DFT results

* the reaction PO* → O* + P* on Al-terminated Al3Ta(110): rev-vdW-DF2 (remark: the saddle is mainly another motion than the bond's breaking) d<sub>TS</sub>(O-P), breaking bond 1.71 Å, rigid-slab imaginary frequency at the first-order saddle point, given as a positive number 44 cm-1, Bader charge on the adsorbate in the transition state (net) -1.87 e, ZPE(TS) − ZPE(reactant state) -0.02 eV
* cleavage of surface-bound PO into adsorbed O and P atoms on the Al-terminated (110) facet of γ-TiAl: rev-vdW-DF2 d<sub>TS</sub>(O-P), breaking bond 1.93 Å, rigid-slab imaginary frequency at the first-order saddle point, given as a positive number 206 cm-1, Bader charge on the adsorbate in the transition state (net) -2.27 e, ZPE(TS) − ZPE(reactant state) -0.02 eV
* decomposition of the PO adsorbate to O and P adatoms on iridium (211): rev-vdW-DF2 d<sub>TS</sub>(O-P), breaking bond 2.08 Å, rigid-slab imaginary frequency at the first-order saddle point, given as a positive number 216 cm-1, Bader charge on the adsorbate in the transition state (net) -0.36 e, ZPE(TS) − ZPE(reactant state) -0.03 eV
* decomposition of the PO adsorbate to O and P adatoms on rhodium (211): rev-vdW-DF2 d<sub>TS</sub>(O-P), breaking bond 2.39 Å, rigid-slab imaginary frequency at the first-order saddle point, given as a positive number 116 cm-1, Bader charge on the adsorbate in the transition state (net) -0.45 e, ZPE(TS) − ZPE(reactant state) -0.02 eV